Q: What does rev-vdW-DF2 give for gaseous In2(CH2SiMe3)4(OSiMe3)2 (CH2SiMe3 has SMILES C[Si](C)(C)[CH2-]) (from the crystal with space group P-1, 2 formula units per primitive cell)?
A: The permanent dipole moment is 0.32 D, the In-O bond length (avg.) is 2.207 Å and the In-C bond length (avg.) is 2.174 Å.

Task: estimate the rev-vdW-DF2 result for gaseous Zn(C8H11N2)(tBu) (C8H11N2 has SMILES CC(C)N=Cc1ccc[n-]1) (from the crystal with space group P21/c, 4 formula units per primitive cell).
Answer: permanent dipole moment 2.70 D, Zn-N bond length (avg.) 2.028 Å and Zn-C bond length (avg.) 1.978 Å

Q: What does ωB97M-V without VV10//ωB97X-D3(BJ) give for gaseous IrCp(py) (name: (cyclopentadienyl)(pyridine)iridium)?
A: The permanent dipole moment is 3.54 D.

Task: estimate the scalar-relativistic r2SCAN result for an isolated pair of neutral F and V atoms (lowest electronic state found, positive if the V end is positive).
Answer: electric dipole moment at an internuclear distance of 0.9 Å -3.38 D, electric dipole moment at an internuclear distance of 1 Å -3.22 D, electric dipole moment at an internuclear distance of 1.1 Å -2.58 D, electric dipole moment at an internuclear distance of 1.2 Å -1.83 D, electric dipole moment at an internuclear distance of 1.3 Å -0.54 D and electric dipole moment at an internuclear distance of 1.4 Å 0.28 D